Simulation summary

Q: What does r2SCAN give for Ta2NbC3 (Cmcm)?
A: The cell volume per atom is 11 A^3/atom.

Q: What does r2SCAN+U give for Cr3Sb5O16 (C2/c)?
A: The mass per unit volume is 6.24 g cm⁻³ and the decomposition energy ΔE_d (compound minus competing phases) is 7 meV per atom.

Task: estimate the r2SCAN result for AlFe7B6 (Pmma).
Answer: mass per unit volume 6.54 g cm⁻³, decomposition energy ΔE_d (compound minus competing phases) 14 meV per atom, cohesive energy per atom 5.51 eV atom⁻¹ and D(E_F) 0.36 per eV per atom

Q: What does r2SCAN+U give for FeOF (P2/m)?
A: The cell volume per atom is 11 A^3/atom.

Q: What does r2SCAN+rVV10 give for KRh6Ga4Te2 (P4/mmm)?
A: The formation energy per atom is -0.7 eV atom⁻¹.

Task: estimate the r2SCAN result for PbPd2Lu2 (P4/mbm).
Answer: G 31 GPa and Young's modulus 84 GPa

Task: estimate the r2SCAN+rVV10 result for BiZrSc (I4/mmm).
Answer: mass per unit volume 7.97 g cm⁻³, cohesive energy per atom 4.84 eV atom⁻¹ and D(E_F) 1.033 per eV per atom

Q: What does r2SCAN give for a neutral vacant Fe site in PtNiFe (Cmmm) (in the iron-rich limit)?
A: The energy of formation is 1.3 eV.

Q: What does r2SCAN give for DyOF (P4/nmm)?
A: The G is 60 GPa and the Young's modulus is 159 GPa.

Task: estimate the HSE06+D3 result for Si2H2S3 (Pnma).
Answer: cell volume per atom 19 A^3/atom

Q: What does r2SCAN give for BiCdO2I (Cmcm)?
A: The formation energy per atom is -1.1 eV atom⁻¹.

Q: What does r2SCAN give for La3Mg3HfTaO12 (Ia-3)?
A: The mass per unit volume is 6.37 g cm⁻³, the decomposition energy ΔE_d (compound minus competing phases) is 14 meV per atom and the cohesive energy per atom is 6.73 eV atom⁻¹.

Q: What does r2SCAN+rVV10 give for ReI3 (P21/m)?
A: The compression modulus is 14 GPa.

Q: What does the study of a defect (r2SCAN+rVV10, against HSE06's band edges) give for an interstitial H atom in WAsPSe2 (P3m1)?
A: The mid-gap defect formation energy in the most favourable chemical-potential limit is 1.67 eV.

Q: What does r2SCAN give for Mg4Ag11Be (P4mm)?
A: The compression modulus is 89 GPa.

Q: What does r2SCAN give for the (11-20) surface of Nd3WO6(BO3) (P63) (remark: 4f levels left out)?
A: The electron affinity (semilocal DFT) is 1.59 eV and the ionisation energy I at the semilocal level is 5.40 eV.

Task: estimate the r2SCAN result for Mo3Gd25O48 (R-3).
Answer: formation energy per atom -3.4 eV atom⁻¹

Task: estimate the PBEsol result for Tc2NbSi (P4_2/n).
Answer: compression modulus 246 GPa

Task: estimate the r2SCAN result for antiperovskite Mg3SbN.
Answer: cell volume per atom 16 A^3/atom

Q: What does r2SCAN give for WNb11Ga3MnO36 (P1)?
A: The Young's modulus is 140 GPa.

Task: estimate the r2SCAN+rVV10 result for the (111) SnNi4Zr4Ge3 surface (P-43m) (spin-unpolarized).
Answer: surface energy 2.2 J/m2

Task: estimate the r2SCAN result for Ta3TiO6 (R-3).
Answer: mass per unit volume 8.77 g cm⁻³, decomposition energy ΔE_d (compound minus competing phases) -26 meV per atom and cohesive energy per atom 7.35 eV atom⁻¹

Q: What does r2SCAN give for BeSi3As2 (I-4m2)?
A: The cell volume per atom is 19 A^3/atom.

Task: estimate the r2SCAN result for the (10-11) Re2VN2 surface (P6_3/mmc).
Answer: surface energy 3.1 J/m2